DFT results

Within DD-PBE0 on HSE06 geometries, Mo substituting for In neighboring Al substituting for In (Mo_In–Al_In) in bixbyite In₂O₃ (charge +1, spin 1, on the In site with 6 O at a mean 2.18 Å and the In site with 6 O at a mean 2.19 Å, about C1 symmetry, nucleus: Mo with 6 O at 2.01 to 2.17 Å, part of the defect and with the most spin) (remark: transition-metal guests' couplings missed their lab check; the orbital term is left out, and may be large) is found to have a ⁹⁵Mo Fermi contact coupling of 85.5 MHz and an anisotropic ⁹⁵Mo hyperfine constant b (A∥ = a + 2b) of -10.4 MHz.